Simulation summary

r2SCAN run on NaLaTa2O7 [I-4m2] finished: volume = 15 Å3/atom